First-principles data

r2SCAN on HSE06 geometries run on gallium(III) nitride, S–vacancy complex (SN–VGa), charge -1, spin 1/2, about C1 symmetry, nucleus: Ga with 4 N at 1.93 to 1.96 Å, 1.93 Å from the atom with the most spin finished: ⁶⁹Ga nuclear quadrupole coupling eQV_zz/h = 13.9 MHz, site spin magnetisation (Voronoi-cell integration) = -0.006 electrons
PBEsol on HSE06 geometries run on monoclinic gallia, Hf–Li complex (HfGa–LiGa), charge 0, spin 1/2, on the Ga site with 6 O at a mean 2.00 Å and the Ga site with 6 O at a mean 2.00 Å, about C1 symmetry, nucleus: Ga with 4 O at 1.81 to 1.90 Å, 1.9 Å from the atom with the most spin finished: ⁶⁹Ga nuclear quadrupole coupling eQV_zz/h = 17.2 MHz, site spin magnetisation (Voronoi-cell integration) = -0.003 electrons